An O atom (neighbours Zn at 2.08 Å (which has 4 O), In at 2.17 Å (5 O), In at 2.25 Å (6 O), In at 2.27 Å (6 O); 2.4 Å from the defect) at interstitial H (charge 0; as H on metal; nearest metals In at 2.4 Å, Zn at 2.7 Å, Zn at 2.8 Å, Zn at 3.0 Å and In at 3.1 Å) in amorphous In-Ga-Zn oxide (In:Ga:Zn = 3:1:2) was studied in LAK on r2SCAN geometries (remark: a learned potential made the glass; the structure isn't a minimum in HSE06; this form is never the stable one in HSE06), where its A_iso(¹⁷O) equals -30.2 MHz, its principal ¹⁷O hyperfine coupling constant of smallest magnitude equals -17.1 MHz, its ¹⁷O hyperfine principal value (intermediate in magnitude) equals -17.2 MHz and its largest-magnitude principal value of the ¹⁷O hyperfine tensor equals -56.1 MHz.
An O atom (neighbours Ga at 1.79 Å (which has 3 O), Zn at 1.94 Å (4 O), Zn at 1.96 Å (4 O); 3.13 Å from the defect) at an O vacancy (charge +1; the missing O was bonded to 1 Ga and 2 Zn; nearest metals Ga at 1.9 Å, Zn at 2.2 Å, Zn at 2.3 Å, Zn at 3.3 Å and Zn at 3.4 Å) in amorphous gallium zinc oxide with an atomic Ga:Zn ratio of 1:2 was studied in LAK on r2SCAN geometries (remark: not checked against measurements; a learned potential made the glass; this form is never the stable one in HSE06), where its A_iso(¹⁷O) equals -43.2 MHz, its principal ¹⁷O hyperfine coupling constant of smallest magnitude equals -33.7 MHz, its ¹⁷O hyperfine principal value (intermediate in magnitude) equals -34.2 MHz and its largest-magnitude principal value of the ¹⁷O hyperfine tensor equals -61.7 MHz.
Within LAK on r2SCAN geometries, an O atom (neighbours Zn at 2.04 Å (which has 4 O), Zn at 2.09 Å (4 O), Zn at 2.09 Å (4 O), In at 2.18 Å (5 O); 2.44 Å from the defect) at interstitial H (charge 0; as H on metal; nearest metals Zn at 1.7 Å, In at 2.2 Å, Zn at 2.5 Å, Ga at 2.8 Å and In at 3.1 Å) in amorphous InGaZnO4 of low density (5.24 g/cm³) (remark: a learned potential made the glass; the structure isn't a minimum in HSE06; this form is never the stable one in HSE06) is found to have an A_iso(¹⁷O) of -45.7 MHz, a principal ¹⁷O hyperfine coupling constant of smallest magnitude of -21.5 MHz, a ¹⁷O hyperfine principal value (intermediate in magnitude) of -21.8 MHz and a largest-magnitude principal value of the ¹⁷O hyperfine tensor of -93.8 MHz.
An O atom (neighbours Zn at 2.08 Å (which has 4 O), In at 2.12 Å (5 O), In at 2.16 Å (4 O), In at 2.19 Å (6 O); 2.91 Å from the defect) at an O vacancy (charge +1; the missing O was bonded to 3 In and 1 Ga; nearest metals Ga at 1.7 Å, In at 2.2 Å, In at 2.5 Å, In at 2.9 Å and In at 3.4 Å) in amorphous In-Ga-Zn-O (In:Ga:Zn = 3:1:1) was studied in HSE06 on r2SCAN geometries (remark: not checked against measurements; a learned potential made the glass; this form is never the stable one in HSE06), where its A_iso(¹⁷O) equals -42.5 MHz, its principal ¹⁷O hyperfine coupling constant of smallest magnitude equals -31.8 MHz, its ¹⁷O hyperfine principal value (intermediate in magnitude) equals -32.1 MHz and its largest-magnitude principal value of the ¹⁷O hyperfine tensor equals -63.5 MHz.
An O atom (neighbours Ga at 1.82 Å (which has 4 O), Ga at 1.83 Å (4 O); H at 2.03 Å; 2.03 Å from the defect) with the most spin in its sphere at interstitial H (charge 0; as H on metal; nearest metals Ga at 1.8 Å, Ga at 2.2 Å, Ga at 2.6 Å, Ga at 2.8 Å and Ga at 3.4 Å) in Ga₂O₃ (amorphous) was studied in r2SCAN (remark: a learned potential made the glass; this form is never the stable one in HSE06), where its A_iso(¹⁷O) equals -47.0 MHz, its principal ¹⁷O hyperfine coupling constant of smallest magnitude equals 15.0 MHz, its ¹⁷O hyperfine principal value (intermediate in magnitude) equals 17.0 MHz and its largest-magnitude principal value of the ¹⁷O hyperfine tensor equals -172 MHz.
Within r2SCAN, an O atom (neighbours Ga at 1.90 Å (which has 4 O), Ga at 1.92 Å (4 O), In at 2.17 Å (3 O); 3.79 Å from the defect) at an O vacancy holding one H (charge 0; as H on metal; the missing O was bonded to 2 In and 1 Zn; nearest metals In at 1.8 Å, Zn at 2.0 Å, In at 2.2 Å, In at 3.5 Å and Ga at 3.5 Å) in amorphous In-Ga-Zn-O (In:Ga:Zn = 4:2:3) (remark: not checked against measurements; a learned potential made the glass; it may ionize in a larger cell; this form is never the stable one in HSE06) is found to have an A_iso(¹⁷O) of -32.9 MHz, a principal ¹⁷O hyperfine coupling constant of smallest magnitude of -25.2 MHz, a ¹⁷O hyperfine principal value (intermediate in magnitude) of -25.2 MHz and a largest-magnitude principal value of the ¹⁷O hyperfine tensor of -48.4 MHz.
Within r2SCAN, an O atom (neighbours Ga at 1.90 Å (which has 3 O), Ga at 1.91 Å (4 O), Zn at 2.03 Å (4 O), Zn at 2.36 Å (4 O); 2.59 Å from the defect) at an O vacancy (charge +1; the missing O was bonded to 2 Ga and 1 Zn; nearest metals Ga at 1.7 Å, Ga at 1.7 Å, Zn at 2.0 Å, Zn at 3.1 Å and Zn at 3.5 Å) in amorphous In-Ga-Zn-O (In:Ga:Zn = 1:3:6) (remark: not checked against measurements; a learned potential made the glass; this form is never the stable one in HSE06) is found to have an A_iso(¹⁷O) of -82.0 MHz, a principal ¹⁷O hyperfine coupling constant of smallest magnitude of -74.0 MHz, a ¹⁷O hyperfine principal value (intermediate in magnitude) of -74.0 MHz and a largest-magnitude principal value of the ¹⁷O hyperfine tensor of -98.0 MHz.
Within LAK on r2SCAN geometries, an O atom (neighbours Zn at 1.96 Å (which has 3 O), Zn at 2.03 Å (4 O), Zn at 2.05 Å (4 O), Zn at 2.22 Å (4 O); 4.25 Å from the defect) at an O vacancy holding one H (charge 0; as H on metal; the missing O was bonded to 1 Ga and 3 Zn; nearest metals Ga at 1.9 Å, Zn at 2.4 Å, Zn at 2.6 Å, Ga at 2.8 Å and Zn at 2.9 Å) in amorphous Ga-Zn oxide (Ga:Zn = 1:1) (remark: not checked against measurements; a learned potential made the glass; this form is never the stable one in HSE06) is found to have an A_iso(¹⁷O) of -45.4 MHz, a principal ¹⁷O hyperfine coupling constant of smallest magnitude of -29.3 MHz, a ¹⁷O hyperfine principal value (intermediate in magnitude) of -29.6 MHz and a largest-magnitude principal value of the ¹⁷O hyperfine tensor of -77.2 MHz.
Within r2SCAN, an O atom (neighbours Zn at 1.92 Å (which has 3 O), Zn at 1.95 Å (4 O), Zn at 1.97 Å (4 O), Zn at 2.11 Å (4 O); 3.3 Å from the defect) at an O vacancy holding one H (charge 0; as H on metal; the missing O was bonded to 2 In and 1 Zn; nearest metals In at 2.3 Å, Zn at 2.5 Å, Zn at 2.6 Å, In at 2.7 Å and In at 2.8 Å) in amorphous indium zinc oxide with an atomic In:Zn ratio of 1:5 (remark: not checked against measurements; a learned potential made the glass; the structure isn't a minimum in HSE06; this form is never the stable one in HSE06) is found to have an A_iso(¹⁷O) of -27.6 MHz, a principal ¹⁷O hyperfine coupling constant of smallest magnitude of -18.0 MHz, a ¹⁷O hyperfine principal value (intermediate in magnitude) of -18.1 MHz and a largest-magnitude principal value of the ¹⁷O hyperfine tensor of -46.8 MHz.
Within LAK on r2SCAN geometries, an O atom (neighbours Zn at 1.95 Å (which has 4 O), In at 2.09 Å (5 O), In at 2.11 Å (5 O); 2.64 Å from the defect) at an O vacancy (charge +1; the missing O was bonded to 2 In and 1 Zn; nearest metals In at 1.9 Å, In at 2.0 Å, Zn at 2.1 Å, Zn at 3.4 Å and Zn at 3.4 Å) in amorphous indium zinc oxide with an atomic In:Zn ratio of 1:1 (remark: not checked against measurements; a learned potential made the glass; it may ionize in a larger cell; this form is never the stable one in HSE06) is found to have an A_iso(¹⁷O) of -52.0 MHz, a principal ¹⁷O hyperfine coupling constant of smallest magnitude of -45.2 MHz, a ¹⁷O hyperfine principal value (intermediate in magnitude) of -45.8 MHz and a largest-magnitude principal value of the ¹⁷O hyperfine tensor of -65.0 MHz.
An O atom (neighbours Ga at 1.85 Å (which has 4 O), Ga at 1.90 Å (3 O), Zn at 1.91 Å (3 O); 2.63 Å from the defect) at an O vacancy holding one H (charge 0; as H on metal; the missing O was bonded to 1 Ga and 3 Zn; nearest metals Zn at 1.7 Å, Ga at 1.8 Å, Zn at 2.0 Å, In at 3.2 Å and Ga at 3.5 Å) in amorphous In-Ga-Zn oxide (In:Ga:Zn = 3:2:1) was studied in HSE06 on r2SCAN geometries (remark: not checked against measurements; a learned potential made the glass; this form is never the stable one in HSE06), where its A_iso(¹⁷O) equals -40.3 MHz, its principal ¹⁷O hyperfine coupling constant of smallest magnitude equals -28.7 MHz, its ¹⁷O hyperfine principal value (intermediate in magnitude) equals -28.9 MHz and its largest-magnitude principal value of the ¹⁷O hyperfine tensor equals -63.2 MHz.
An O atom (neighbours Ga at 1.84 Å (which has 3 O), In at 2.21 Å (5 O), In at 2.32 Å (6 O), In at 2.37 Å (5 O); 2.76 Å from the defect) at an O vacancy (charge +1; the missing O was bonded to 3 In and 1 Ga; nearest metals Ga at 1.8 Å, In at 2.3 Å, In at 2.4 Å, In at 3.2 Å and In at 3.7 Å) in amorphous indium gallium oxide with an atomic In:Ga ratio of 3:1 was studied in LAK on r2SCAN geometries (remark: not checked against measurements; a learned potential made the glass; it may ionize in a larger cell; this form is never the stable one in HSE06), where its A_iso(¹⁷O) equals -51.4 MHz, its principal ¹⁷O hyperfine coupling constant of smallest magnitude equals -42.5 MHz, its ¹⁷O hyperfine principal value (intermediate in magnitude) equals -42.7 MHz and its largest-magnitude principal value of the ¹⁷O hyperfine tensor equals -69.1 MHz.
Within r2SCAN, an O atom (neighbours Ga at 1.89 Å (which has 4 O), Ga at 2.02 Å (4 O), Ga at 2.10 Å (6 O), In at 2.26 Å (5 O); 2.62 Å from the defect) at an O vacancy (charge +1; the missing O was bonded to 1 In and 2 Ga; nearest metals Ga at 1.9 Å, In at 2.2 Å, Ga at 2.4 Å, Ga at 3.4 Å and Ga at 3.7 Å) in amorphous indium gallium oxide with an atomic In:Ga ratio of 1:5 (remark: not checked against measurements; a learned potential made the glass; this form is never the stable one in HSE06) is found to have an A_iso(¹⁷O) of -109 MHz, a principal ¹⁷O hyperfine coupling constant of smallest magnitude of -93.0 MHz, a ¹⁷O hyperfine principal value (intermediate in magnitude) of -94.0 MHz and a largest-magnitude principal value of the ¹⁷O hyperfine tensor of -139 MHz.
Within LAK on r2SCAN geometries, an O atom (neighbours Ga at 1.87 Å (which has 4 O), Ga at 1.94 Å (4 O), Zn at 2.06 Å (4 O), Ga at 2.26 Å (5 O); 2.4 Å from the defect) at an O vacancy (charge +1; the missing O was bonded to 3 Ga; nearest metals Ga at 1.9 Å, Ga at 2.1 Å, Ga at 2.4 Å, Ga at 2.4 Å and Ga at 3.2 Å) in amorphous gallium zinc oxide with an atomic Ga:Zn ratio of 5:1 (remark: not checked against measurements; a learned potential made the glass; this form is never the stable one in HSE06) is found to have an A_iso(¹⁷O) of -53.8 MHz, a principal ¹⁷O hyperfine coupling constant of smallest magnitude of -39.4 MHz, a ¹⁷O hyperfine principal value (intermediate in magnitude) of -39.7 MHz and a largest-magnitude principal value of the ¹⁷O hyperfine tensor of -82.4 MHz.
An O atom (neighbours Ga at 1.92 Å (which has 5 O), Zn at 1.94 Å (5 O), In at 2.28 Å (5 O), In at 2.29 Å (5 O); 2.97 Å from the defect) at an O vacancy (charge +1; the missing O was bonded to 3 In; nearest metals In at 2.0 Å, In at 2.2 Å, In at 2.8 Å, Ga at 3.3 Å and Ga at 3.9 Å) in amorphous In-Ga-Zn-O (In:Ga:Zn = 1:2:1) was studied in HSE06 on r2SCAN geometries (remark: not checked against measurements; a learned potential made the glass; this form is never the stable one in HSE06), where its A_iso(¹⁷O) equals -93.0 MHz, its principal ¹⁷O hyperfine coupling constant of smallest magnitude equals -76.0 MHz, its ¹⁷O hyperfine principal value (intermediate in magnitude) equals -77.0 MHz and its largest-magnitude principal value of the ¹⁷O hyperfine tensor equals -125 MHz.
Within HSE06 on r2SCAN geometries, an O atom (neighbours Zn at 1.90 Å (which has 2 O), Ga at 1.97 Å (5 O), Zn at 2.07 Å (3 O), Zn at 2.16 Å (5 O); 2.45 Å from the defect) at an O vacancy holding one H (charge 0; as H on metal; the missing O was bonded to 1 Ga and 3 Zn; nearest metals Zn at 1.8 Å, Ga at 1.8 Å, Zn at 2.9 Å, Zn at 3.4 Å and Zn at 3.4 Å) in amorphous In-Ga-Zn oxide (In:Ga:Zn = 1:1:2) (remark: not checked against measurements; a learned potential made the glass; this form is never the stable one in HSE06) is found to have an A_iso(¹⁷O) of -34.9 MHz, a principal ¹⁷O hyperfine coupling constant of smallest magnitude of -26.1 MHz, a ¹⁷O hyperfine principal value (intermediate in magnitude) of -26.4 MHz and a largest-magnitude principal value of the ¹⁷O hyperfine tensor of -52.1 MHz.
Within LAK on r2SCAN geometries, an O atom (neighbours Ga at 1.90 Å (which has 4 O), In at 2.09 Å (5 O), Ga at 2.15 Å (4 O), In at 2.48 Å (6 O); 2.28 Å from the defect) at an O vacancy (charge +1; the missing O was bonded to 2 In and 2 Ga; nearest metals Ga at 1.8 Å, Ga at 1.9 Å, In at 2.6 Å, In at 2.9 Å and Ga at 3.4 Å) in amorphous indium gallium oxide with an atomic In:Ga ratio of 2:1 (remark: not checked against measurements; a learned potential made the glass; this form is never the stable one in HSE06) is found to have an A_iso(¹⁷O) of -54.0 MHz, a principal ¹⁷O hyperfine coupling constant of smallest magnitude of -42.4 MHz, a ¹⁷O hyperfine principal value (intermediate in magnitude) of -43.0 MHz and a largest-magnitude principal value of the ¹⁷O hyperfine tensor of -76.6 MHz.
An O atom (neighbours Ga at 1.82 Å (which has 4 O), Ga at 1.89 Å (4 O), In at 2.31 Å (4 O); 2.71 Å from the defect) at an O vacancy (charge +1; the missing O was bonded to 1 In and 2 Ga; nearest metals In at 1.2 Å, Ga at 2.6 Å, Ga at 3.1 Å, Ga at 3.3 Å and Zn at 3.4 Å) in amorphous In-Ga-Zn oxide (In:Ga:Zn = 1:4:1) was studied in r2SCAN (remark: not checked against measurements; a learned potential made the glass; this form is never the stable one in HSE06), where its A_iso(¹⁷O) equals -95.0 MHz, its principal ¹⁷O hyperfine coupling constant of smallest magnitude equals -84.0 MHz, its ¹⁷O hyperfine principal value (intermediate in magnitude) equals -84.0 MHz and its largest-magnitude principal value of the ¹⁷O hyperfine tensor equals -117 MHz.
An O atom (neighbours Zn at 1.96 Å (which has 4 O), Zn at 2.01 Å (4 O), In at 2.10 Å (5 O), In at 2.23 Å (5 O); 2.5 Å from the defect) at interstitial H (charge 0; as H on metal; nearest metals Zn at 1.8 Å, Zn at 2.0 Å, In at 2.4 Å, Zn at 2.6 Å and In at 3.0 Å) in amorphous In-Ga-Zn-O (In:Ga:Zn = 1:1:4) was studied in LAK on r2SCAN geometries (remark: a learned potential made the glass; the structure isn't a minimum in HSE06; this form is never the stable one in HSE06), where its A_iso(¹⁷O) equals -24.3 MHz, its principal ¹⁷O hyperfine coupling constant of smallest magnitude equals -13.7 MHz, its ¹⁷O hyperfine principal value (intermediate in magnitude) equals -13.8 MHz and its largest-magnitude principal value of the ¹⁷O hyperfine tensor equals -45.3 MHz.
An O atom (neighbours Zn at 1.86 Å (which has 3 O), Zn at 1.91 Å (4 O), Zn at 1.97 Å (4 O); 2.17 Å from the defect) at an O vacancy holding one H (charge 0; as H on metal; the missing O was bonded to 1 Ga and 3 Zn; nearest metals Ga at 1.7 Å, Zn at 2.2 Å, Zn at 2.3 Å, Zn at 2.7 Å and Zn at 3.3 Å) in amorphous gallium zinc oxide with an atomic Ga:Zn ratio of 1:5 was studied in HSE06 on r2SCAN geometries (remark: not checked against measurements; a learned potential made the glass; it may ionize in a larger cell; this form is never the stable one in HSE06), where its A_iso(¹⁷O) equals -34.4 MHz, its principal ¹⁷O hyperfine coupling constant of smallest magnitude equals -15.1 MHz, its ¹⁷O hyperfine principal value (intermediate in magnitude) equals -15.3 MHz and its largest-magnitude principal value of the ¹⁷O hyperfine tensor equals -72.7 MHz.
Within HSE06 on r2SCAN geometries, an O atom (neighbours Ga at 1.87 Å (which has 5 O), Ga at 1.92 Å (5 O), Zn at 1.93 Å (3 O); 1.81 Å from the defect) at an O vacancy holding one H (charge 0; as H on metal; the missing O was bonded to 2 Ga and 1 Zn; nearest metals Ga at 1.9 Å, Ga at 2.0 Å, Zn at 2.1 Å, Ga at 2.6 Å and Zn at 3.1 Å) in amorphous gallium zinc oxide with an atomic Ga:Zn ratio of 2:1 (remark: not checked against measurements; a learned potential made the glass; this form is never the stable one in HSE06) is found to have an A_iso(¹⁷O) of -74.0 MHz, a principal ¹⁷O hyperfine coupling constant of smallest magnitude of -57.0 MHz, a ¹⁷O hyperfine principal value (intermediate in magnitude) of -57.0 MHz and a largest-magnitude principal value of the ¹⁷O hyperfine tensor of -108 MHz.
Within HSE06 on r2SCAN geometries, an O atom (neighbours Ga at 1.90 Å (which has 4 O), Zn at 1.99 Å (4 O), Zn at 2.14 Å (3 O), In at 2.19 Å (5 O); 3.0 Å from the defect) at an O vacancy (charge +1; the missing O was bonded to 2 In and 2 Zn; nearest metals Zn at 2.0 Å, Zn at 2.0 Å, In at 2.5 Å, In at 2.7 Å and Zn at 2.8 Å) in amorphous In-Ga-Zn oxide (In:Ga:Zn = 5:1:3) (remark: not checked against measurements; a learned potential made the glass; it may ionize in a larger cell; this form is never the stable one in HSE06) is found to have an A_iso(¹⁷O) of -80.7 MHz, a principal ¹⁷O hyperfine coupling constant of smallest magnitude of -73.3 MHz, a ¹⁷O hyperfine principal value (intermediate in magnitude) of -73.5 MHz and a largest-magnitude principal value of the ¹⁷O hyperfine tensor of -95.4 MHz.
An O atom (neighbours Zn at 2.10 Å (which has 5 O), In at 2.10 Å (5 O), In at 2.20 Å (5 O), In at 2.27 Å (6 O); 2.49 Å from the defect) at interstitial H (charge 0; as H on metal; nearest metals Zn at 1.8 Å, In at 2.4 Å, Ga at 2.7 Å, In at 3.0 Å and Ga at 3.1 Å) in amorphous In-Ga-Zn-O (In:Ga:Zn = 10:1:1) was studied in r2SCAN (remark: a learned potential made the glass; this form is never the stable one in HSE06), where its A_iso(¹⁷O) equals -15.0 MHz, its principal ¹⁷O hyperfine coupling constant of smallest magnitude equals -2.8 MHz, its ¹⁷O hyperfine principal value (intermediate in magnitude) equals -2.9 MHz and its largest-magnitude principal value of the ¹⁷O hyperfine tensor equals -39.3 MHz.
Within r2SCAN, an O atom (neighbours Ga at 1.80 Å (which has 3 O), Zn at 1.95 Å (5 O), Zn at 1.99 Å (4 O); 2.61 Å from the defect) at an O vacancy holding one H (charge 0; as H on metal; the missing O was bonded to 1 In and 3 Ga; nearest metals Ga at 1.7 Å, In at 2.2 Å, Ga at 2.3 Å, Ga at 2.4 Å and Ga at 3.0 Å) in amorphous In-Ga-Zn oxide (In:Ga:Zn = 1:3:2) (remark: not checked against measurements; a learned potential made the glass; this form is never the stable one in HSE06) is found to have an A_iso(¹⁷O) of -11.5 MHz, a principal ¹⁷O hyperfine coupling constant of smallest magnitude of -2.7 MHz, a ¹⁷O hyperfine principal value (intermediate in magnitude) of -2.9 MHz and a largest-magnitude principal value of the ¹⁷O hyperfine tensor of -29.0 MHz.
Within HSE06 on r2SCAN geometries, an O atom (neighbours Zn at 1.95 Å (which has 4 O), Zn at 2.07 Å (3 O), In at 2.24 Å (5 O), In at 2.30 Å (6 O); 2.66 Å from the defect) at an O vacancy holding one H (charge 0; as H on metal; the missing O was bonded to 1 In and 3 Zn; nearest metals Zn at 1.9 Å, Zn at 2.0 Å, In at 2.2 Å, Zn at 2.2 Å and Zn at 3.1 Å) in amorphous In-Ga-Zn oxide (In:Ga:Zn = 5:1:6) (remark: not checked against measurements; a learned potential made the glass; it may ionize in a larger cell; this form is never the stable one in HSE06) is found to have an A_iso(¹⁷O) of -45.4 MHz, a principal ¹⁷O hyperfine coupling constant of smallest magnitude of -39.8 MHz, a ¹⁷O hyperfine principal value (intermediate in magnitude) of -40.1 MHz and a largest-magnitude principal value of the ¹⁷O hyperfine tensor of -56.2 MHz.
Within HSE06 on r2SCAN geometries, an O atom (neighbours Ga at 1.87 Å (which has 3 O), Ga at 1.87 Å (4 O), Ga at 1.96 Å (4 O); 3.08 Å from the defect) at an O vacancy (charge +1; the missing O was bonded to 2 In and 2 Ga; nearest metals Ga at 1.8 Å, Ga at 2.1 Å, In at 2.2 Å, In at 2.5 Å and Zn at 3.3 Å) in amorphous In-Ga-Zn-O (In:Ga:Zn = 2:3:1) (remark: not checked against measurements; a learned potential made the glass; this form is never the stable one in HSE06) is found to have an A_iso(¹⁷O) of -57.8 MHz, a principal ¹⁷O hyperfine coupling constant of smallest magnitude of -50.2 MHz, a ¹⁷O hyperfine principal value (intermediate in magnitude) of -50.8 MHz and a largest-magnitude principal value of the ¹⁷O hyperfine tensor of -72.3 MHz.